Simulation summary

When a S atom occupying a Se lattice site (S_Se) (3-fold site) in laitakarite (Bi4Se3) (site fraction 1/12) is calculated with PBE+D3(BJ), the lattice constant a is 4.272 Å, the lattice constant c is 39.29 Å, the mean distance from the doped site to its 3 nearest neighbours is 2.786 Å and the change in volume per atom is -0.627 %.
We ran LDA on the (001) facet of orthorhombic KFeCl3 (Pnma) (7.1 Å thick film) and found that its electron affinity is 4.08 eV.
When a (001) thin film of TiAu2 (~13 Å thick) is calculated with PBEsol, the density of states within about 0.2 eV of the Fermi level is 1.069 states/eV per atom and the largest spin moment on one atom is 0.301 μB.
When a neutral Rh-on-Mo antisite defect (Rh_Mo) in rhombohedral MoRh (R-3m) (-1% equibiaxial strain in (0001) ∥ cubic {111}, supercell size: 32 atoms) is calculated with PBEsol+D3(BJ)-ATM, the density of states within about 0.4 eV of the Fermi level is 0.950 states/eV per atom.
We ran RPBE on the (001) surface of Li2PtF6 (P42/mnm) (18.3 Å film) and found that its ionization potential is 6.81 eV.
When a free-standing 2D crystal of tetragonal SnPb3O4 (I4mm) (2-layer slab) is calculated with rVV10 (remark: doubtful), the ionization potential is 3.77 eV.
We ran PBE+D3(BJ) on a free-standing 2D crystal of rhombohedral Ti2N2ClBr (R3m) (2-layer slab) (remark: doubtful) and found that its electron affinity is 5.16 eV.
When a S atom occupying a N lattice site (S_N) (site 4 of 5) in monoclinic Sc2In2GaN5 (Cm) (site fraction 1/15) is calculated with PBEsol, the computed widest gap near the Fermi level is 1.466 eV and the computed gap between filled and empty levels is 0.000 eV.
When the (001) facet of MnP-type VS (11.4 Å thick film) is calculated with PBEsol, the work function is 4.53 eV.
We ran r²SCAN on monoclinic Hf3ZrTi2N6 (C2/m) and found that its volume is 11.0 Å³ per atom.
When a free-standing 2D crystal of SiGe5P6 is calculated with PBE, the mean distance to the nearest neighbour is 2.341 Å, the height between the outermost atoms is 4.904 Å, the lattice constant a is 3.630 Å, the lattice constant b is 21.33 Å, the mean distance from Ge to its 4 nearest neighbours is 2.394 Å and the mean distance from Si to its 4 nearest neighbours is 2.326 Å.
When the (10-10) facet of GaN (11.0 Å thick film) is calculated with Tersoff (force field), the surface energy is 1.83 J/m².
When monoclinic Ta2NbGe3Si3 (C2) is calculated with LDA, the density of states within about 0.2 eV of the Fermi level is 0.375 states/eV per atom.
When Zn substituting for Ga in Al3GaO6 (R3) (1 in 4) is calculated with PBE (remark: doubtful: it includes the strain energy of another functional's geometry), the substitution energy is 2.90 eV.
When the (11-20) facet of trigonal PdPtSbI (P3m1) (6.3 Å thick film) is calculated with r²SCAN+SOC (remark: doubtful: it includes the strain energy of another functional's geometry), the surface energy is 0.37 J/m².
When a Si atom occupying an Al lattice site (Si_Al) (site 7 of 7) in triclinic WAl4 (P1) (site fraction 1/24) is calculated with PBE, the substitution energy is -0.04 eV.
In experiments on the (110) surface of GaAs (F-43m), the surface energy is 0.86 J/m² (zinc-blende, (110) face). When the (110) facet of GaAs (18.3 Å thick film) is calculated with LDA (remark: doubtful: it includes the strain energy of another functional's geometry), the surface energy is 0.79 J/m².
We ran MACE-MPA-0 (machine-learned potential) on a Sb atom occupying a Mn lattice site (Sb_Mn) in rhombohedral MnS (R-3m) (site fraction 1/14) and found that its substitution energy is 1.63 eV.
We ran LDA on the (010) facet of orthorhombic CoNiB2 (Pmc2_1) (7.8 Å thick film) and found that its density of states within about 0.2 eV of the Fermi level is 0.598 states/eV per atom.
As measured, BaS (cubic, Fm-3m) has an electron affinity of 0.84 eV (800 K). When the (110) facet of rock-salt BaS (Fm-3m) (15.7 Å thick film) is calculated with revPBE+D3, the electron affinity is 1.18 eV.
When a neutral Al-on-Ni antisite defect (Al_Ni) (12-fold site) in hexagonal Ni2Al5 (P6_3/mmc) (28-atom supercell) is calculated with r²SCAN, the mean outward shift of the defect site's first shell of neighbours is 0.046 Å and the largest shift of a host atom is 0.243 Å.
We ran PBE on a (110) film of CoAl (about 10 Å thick, with Ti for the outermost Al) and found that its work function is 4.67 eV.
We ran PET-OMAD-S (machine-learned potential) on the (11-20) surface of ScGaMgO4 (R3m) (5.0 Å film) and found that its surface energy is 1.36 J/m².
We ran PBE on hexagonal SiSn (P-6m2) (remark: doubtful: the gap is so narrow that the bands may be crossed or inverted) and found that its computed band gap is 0.04 eV.